Computed values

Mg2SnGeAs4 [I-4] by PET-MAD-S 1.6 (machine-learned potential) => C44 35.22 GPa, highest Γ-point phonon frequency of the simulation cell 297.3 cm^-1, ν_H 0.298, longitudinal wave velocity of the polycrystalline aggregate 4.528 km s⁻¹, transverse elastic wave velocity in the polycrystal 2.427 km s⁻¹, θ_D from the mean sound velocity 271.4 K
Pd2AgAl [P4/mmm] by PET-OMAD-S (machine-learned potential) => C44 74.72 GPa, ν_H 0.337, longitudinal wave velocity of the polycrystalline aggregate 4.733 km s⁻¹, transverse elastic wave velocity in the polycrystal 2.348 km s⁻¹, θ_D from the mean sound velocity 320.1 K
AuPd [P-6m2] by PET-OMAD-S (machine-learned potential) => C44 42.93 GPa, ν_H 0.391, longitudinal wave velocity of the polycrystalline aggregate 3.931 km s⁻¹, transverse elastic wave velocity in the polycrystal 1.663 km s⁻¹, θ_D from the mean sound velocity 223.3 K
LiOsF6 [P312] by GAM => C44 12.08 GPa, max. atomic spin moment m_s 2.199 μB, ν_H 0.276, longitudinal wave velocity of the polycrystalline aggregate 3.074 km s⁻¹, transverse elastic wave velocity in the polycrystal 1.709 km s⁻¹, θ_D from the mean sound velocity 242.3 K
K3AuI2 [I4/mmm] by PET-MAD-S 1.6 (machine-learned potential) => C44 3.73 GPa, ν_H 0.266, longitudinal wave velocity of the polycrystalline aggregate 2.364 km s⁻¹, transverse elastic wave velocity in the polycrystal 1.336 km s⁻¹, θ_D from the mean sound velocity 127.3 K
SnMgTe2 [P3m1] by rVV10 => C44 7.17 GPa, ν_H 0.337
TaAuCu [P-6m2] by MACE-MPA-0 (machine-learned potential) => C44 40.30 GPa, ν_H 0.370, longitudinal wave velocity of the polycrystalline aggregate 4.501 km s⁻¹, transverse elastic wave velocity in the polycrystal 2.045 km s⁻¹, θ_D from the mean sound velocity 274.4 K
Nb4Ir4Ga2BiSb [I-4] by MACE-MPA-0 (machine-learned potential) => C44 67.82 GPa, ν_H 0.329, longitudinal wave velocity of the polycrystalline aggregate 4.638 km s⁻¹, transverse elastic wave velocity in the polycrystal 2.344 km s⁻¹, θ_D from the mean sound velocity 288.9 K